{"compound": "hexagonal HfZrMoN3", "space_group": "P63mc", "system": "neutral zirconium-on-molybdenum antisite, 48-atom cell", "method": "hybrid DFT (HSE06)", "DOS within ~0.4 eV of EF [states/eV per atom]": 0.339}
{"compound": "trigonal Nb6FeSn2", "space_group": "P31m", "system": "gallium substitutional on tin, 1 in 6", "method": "SOGGA11", "DOS within ~0.4 eV of EF [states/eV per atom]": 0.785}
{"compound": "AgCu2SbTe4", "space_group": "I-42m", "system": "As substituting for Te, 1 in 20", "method": "hybrid DFT (HSE06)", "DOS within ~0.4 eV of EF [states/eV per atom]": 0.226}
{"compound": "15R-silicon carbide", "system": "niobium substitutional on silicon (site 2 of 5), 1 in 20", "method": "hybrid DFT (HSE06)", "remark": "doubtful: it includes the strain energy of another functional's geometry", "energy of substitution [eV]": 3.6}
{"compound": "trigonal CoPtF6", "space_group": "P-31c", "system": "neutral cobalt self-interstitial, 48-atom cell, from the pure elements", "method": "DFT-PBEsol", "defect formation enthalpy ΔHf [eV]": 1.3}
{"compound": "orthorhombic Y6Ni6AlGa2", "space_group": "Immm", "method": "DFT (r2SCAN)", "cell volume per atom [Å³/atom]": 18}
{"compound": "hexagonal WMoIr3Co3", "space_group": "P-6m2", "system": "manganese substitutional on cobalt, 1 in 9", "method": "DFT (r2SCAN)", "energy of substitution [eV]": 0.0}
{"compound": "tetragonal MgSc2Sn2", "space_group": "P4/mbm", "method": "DFT-PBEsol", "DOS within ~0.4 eV of EF [states/eV per atom]": 0.523}
{"compound": "hexagonal ScZrPd4Ga2", "space_group": "P-6m2", "method": "r2SCAN+SOC", "DOS within ~0.4 eV of EF [states/eV per atom]": 0.537}
{"compound": "trigonal ordered Mg0.5Cd0.5S", "space_group": "P3m1", "method": "r2SCAN0", "computed largest spacing between adjacent energy levels near the Fermi level [eV]": 3.844, "computed gap between the highest occupied and lowest unoccupied levels [eV]": 3.844}
{"compound": "tetragonal IrGaAl4 (010)", "space_group": "I41/amd", "system": "10.5 Å film", "method": "DFT-PBEsol", "surface energy [J/m^2]": 1.4}
{"compound": "monoclinic V2CuGa (010)", "space_group": "P21/m", "system": "9.4 Å film", "method": "DFT (LDA)", "vacuum work function [eV]": 4.3}
{"compound": "monoclinic CrPd2Au6 (001)", "space_group": "C2/m", "system": "12.1 Å film", "method": "DFT (r2SCAN)", "remark": "not the ground state", "vacuum work function [eV]": 5.1}
{"compound": "tetragonal AgCu2Zn3", "space_group": "P4/mmm", "method": "DFT-PBEsol", "DOS within ~0.4 eV of EF [states/eV per atom]": 0.228}
{"compound": "orthorhombic TaPt", "space_group": "Pmma", "system": "neutral platinum-on-tantalum antisite (site 1 of 2), 24-atom cell, Ta-rich", "method": "DFT (r2SCAN)", "defect formation enthalpy ΔHf [eV]": 1.9}
{"compound": "monoclinic BaV3O8", "space_group": "P21/m", "method": "r2SCAN+rVV10", "computed largest spacing between adjacent energy levels near the Fermi level [eV]": 1.482, "computed gap between the highest occupied and lowest unoccupied levels [eV]": 0.981}
{"compound": "HfNbO4", "space_group": "P-421m", "system": "neutral Nb vacancy, 24-atom cell, from the pure elements", "method": "WC", "remark": "doubtful: it includes the strain energy of another functional's geometry", "defect formation enthalpy ΔHf [eV]": 4.5}
{"compound": "monoclinic ordered Ge0.5Si3Sn0.5C3", "space_group": "Cm", "system": "neutral carbon vacancy (site 4 of 6), 28-atom cell, from the pure elements", "method": "PET-OMat-S (machine-learned potential)", "defect formation enthalpy ΔHf [eV]": 3.7}
{"compound": "cubic Ba2TiSnO6", "space_group": "Fm-3m", "system": "neutral titanium vacancy, 40-atom cell", "method": "MGGAC", "total spin moment per cell [μ_B]": 3.956, "largest on-site spin moment [μ_B]": 0.351}
{"compound": "orthorhombic ordered CoNiGe0.5Si1.5 (110)", "space_group": "Fmm2", "system": "11.0 Å film", "method": "DFT-PBEsol", "remark": "doubtful", "spin polarization near the Fermi level [%]": -7.90}
{"compound": "tetragonal SrHfPd2", "space_group": "P4/mmm", "method": "BLYP", "computed band gap [eV]": 0.0}
{"compound": "CaMgC3", "space_group": "Pmn21", "method": "PET-MAD-S 1.6 (machine-learned potential)", "E_form [eV per atom]": -0.1}
{"compound": "La6SnP2Se3", "space_group": "P-1", "system": "Te substituting for Se (site 1 of 2), 1 in 9", "method": "DFT-PBEsol", "DOS within ~0.4 eV of EF [states/eV per atom]": 0.389}
{"compound": "trigonal RuCoCu2Al6", "space_group": "P3m1", "system": "neutral aluminum vacancy (site 4 of 6), 40-atom cell, from the pure elements", "method": "DFT (r2SCAN)", "defect formation enthalpy ΔHf [eV]": 3.1}
{"compound": "tetragonal Ta2CrPd9", "space_group": "P4/mmm", "system": "neutral boron interstitial defect, 24-atom cell", "method": "DFT (r2SCAN)", "DOS within ~0.4 eV of EF [states/eV per atom]": 0.632, "spin polarization near the Fermi level [%]": 8.41, "total spin moment per cell [μ_B]": 9.401}
{"compound": "monoclinic ordered Sn0.3Ge0.1Si0.6", "space_group": "Cm", "system": "neutral tin vacancy (site 1 of 3), 30-atom cell, from the pure elements", "method": "SevenNet-l3i5 (machine-learned potential)", "defect formation enthalpy ΔHf [eV]": 2.3}
{"compound": "monoclinic LaCN2F (110)", "space_group": "P21/m", "system": "12.6 Å film", "method": "hybrid DFT (HSE06)", "computed min. direct gap [eV]": 4.421}
{"compound": "rhombohedral CoCu2Al4 (11-20)", "space_group": "R-3m", "system": "6.9 Å film", "method": "DFT (r2SCAN)", "DOS within ~0.2 eV of EF [states/eV per atom]": 0.468, "spin polarization near the Fermi level [%]": -15.83, "largest on-site spin moment [μ_B]": 1.666}
{"compound": "orthorhombic Ti2N2S", "space_group": "Cmc21", "method": "DFT-PBEsol", "shear modulus (VRH average) [GPa]": 20.43, "Young's modulus (Voigt–Reuss–Hill average) [GPa]": 51.58, "ω_max(Γ) of the simulation cell [1/cm]": 774.6, "Poisson's ratio (Hill)": 0.262, "polycrystalline P-wave velocity [km/s]": 4.654, "polycrystalline transverse sound velocity [km/s]": 2.642}
{"compound": "monoclinic Co3GaAl2In", "space_group": "C2/m", "method": "DFT (r2SCAN)", "ρ [g/cm³]": 7.117, "nearest-neighbor distance averaged over all atoms [Å]": 2.454, "lattice parameter a [Å]": 5.794, "b-axis lattice constant [Å]": 8.278, "cell length c [Å]": 4.884, "β angle of the conventional unit cell [degrees]": 124.2}
{"compound": "chalcopyrite CdGeP2", "space_group": "I-42d", "system": "Ag substituting for Ge, 1 in 8", "method": "DFT (r2SCAN)", "computed largest spacing between adjacent energy levels near the Fermi level [eV]": 0.882, "computed gap between the highest occupied and lowest unoccupied levels [eV]": 0.000, "experimental value": "undoped CdGeP2 (chalcopyrite, I-42d): band gap = 1.8 eV (298 K)"}
{"compound": "cubic MgScRhPt", "space_group": "F-43m", "method": "DFT-PBEsol", "remark": "without LO-TO splitting", "top zone-centre optical mode [1/cm]": 303}